Computed values

crystal & space group & system & theory & calculated minimum direct band gap [eV] \\
\hline
Ba2PbTiO6 & Fm-3m & - & PBE0 & 3.399 \\
Cd₂HgMgTe₄ & #8 & +1.2% strain applied along the [001] axis & PBE+D3(BJ) & 0.720 \\